Calculated properties

According to PBEsol, rhombohedral Mn2MoN (manganese molybdenum nitride) [R3m] has an atomic volume of 10 Å³/atom.
At the HSEsol level, tetragonal Nb-V-Pt compound Nb2VPt [P42/mmc] (antiferromagnetic order between adjacent (100) planes) (remark: doubtful) shows a total energy referenced to the ferromagnetically initialised calculation of 16.19 meV per V atom.
According to SevenNet-0 (machine-learned potential), HfSn2SiO8 [Pmmn] has a θD from the mean sound velocity of 566.1 K.
According to PET-OMat-S+D3(BJ) (machine-learned potential), orthorhombic Na2UO4 (sodium monouranate) [Pbam] (+4.5% [010]/[100] shear strain) has an elastic strain energy of 2.651 meV per atom and a shear stress of 1.363 GPa.
According to SG4, NiPd3Au3Al [C2] has a calculated band gap of 0.0 eV.
At the PBEsol level, tetragonal Mn-Mo compound MnMo [P4/nmm] (remark: not the ground state) shows a mass density of 9.485 g/cm^3, an average nearest-neighbour interatomic distance of 2.521 Å, a unit-cell parameter a of 3.019 Å, a unit cell dimension c of 5.795 Å and a Mo-site bond length averaged over the 14 nearest neighbours of 2.774 Å.
At the PBEsol level, tetragonal LiAg2PS4 [I-42m] shows an enthalpy of formation of -0.4 eV per atom.
At the EAM (force field) level, Fe2CoPt [P-6m2] shows a lowest zone-centre optic mode frequency (negative when imaginary) of 54.41 cm⁻¹.